Simulation summary

compound; case; theory; work function [eV]
W (110), bare; full inhibitor layer of benzenethiol (bound by PhSH → C6H5S* + ½ H2), inhibitor coverage 2.0 nm⁻² (molecules), 1.48 nm² cell; r²SCAN+rVV10; 3.53